First-principles data

| Crystal | Space group | Functional | Remark | Mixing energy relative to LiAgS and LiNaS in the F-43m structure [meV/atom] |
|---|---|---|---|---|
| Li4NaAg3S4 | P-43m, #215 | r²SCAN | doubtful: it includes the strain energy of another functional's geometry | 3.205 |